{"formula": "reaction Ru(cymene)(chd)(g) + 43/2 O2(g) → Ru(s) + 16 CO2(g) + 11 H2O(g)", "case": "chd: 1,3-cyclohexadiene, cymene: p-cymene", "xc": "ωB97M-V with measured sublimation enthalpies", "remark": "this method missed its lab check", "ΔH_298K for the reaction [eV]": -92.43}
{"formula": "the reaction Rh(C2H4)2(acac)(g) + 8 N2O(g) → Rh(s) + 2 C2H4(g) + 5 CO2(g) + 7/2 H2(g) + 8 N2(g)", "case": "acac: acetylacetonate", "xc": "CCSD(T) with measured sublimation enthalpies", "ΔH_298K for the reaction [eV]": -23.74}